Calculated properties

DFT-PBE gives WCr₂B₃ (Amm2) ((001)-plane biaxial strain: +2%) a density of states within about 0.4 eV of the Fermi level of 0.670 states/eV per atom, an energy relative to the unstrained cell of 13.04 meV/atom and a mean in-plane stress, positive in tension of 11.06 GPa.
DFT-PBE predicts that Co3NiSi8 (Cmmm) (-3% biaxial strain in the (001) plane) has a density of states within about 0.4 eV of the Fermi level of 0.262 states/eV per atom.
DFT-PBEsol predicts that MnCoNi2 (Pmmm) (-2.4% uniaxial strain along [100]) has a density of states within about 0.4 eV of the Fermi level of 1.294 states/eV per atom, a largest spin moment on one atom of 2.756 μB, an energy relative to the unstrained cell of 6.002 meV/atom and a uniaxial stress, positive in tension of -7.667 GPa.
DFT-PBE predicts that Ta₃V₈W (R3m) ((0001)-plane biaxial strain: -2.4%) has a density of states within about 0.4 eV of the Fermi level of 0.795 states/eV per atom, an energy relative to the unstrained cell of 15.99 meV/atom and a mean in-plane stress, positive in tension of -7.767 GPa.